Simulation summary

formula & space group & theory & result \\
\hline
trigonal CeHIBr & P$\bar{3}$m1 & r²SCAN+rVV10 & nearest neighbours (Ce–H) 2.37 Å; nearest neighbours (Ce–Br) 3.04 Å; nearest neighbours (H–I) 3.21 Å \\
rhombohedral Cs$_{3}$Ho$_{3}$NpS$_{8}$ & R$\bar{3}$m & r²SCAN+rVV10 & nearest neighbours (Np–S) 2.71 Å; nearest neighbours (Ho–S) 2.73 Å; nearest neighbours (Cs–S) 3.48 Å \\